With PBEsol, we obtain for Ag2AlBSe4 in I-4 (remark: doubtful: the cell and its end members may not have kept one structure) a mixing enthalpy with respect to I-42d AgAlSe2 and I-42d AgBSe2 of 6.369 meV per atom.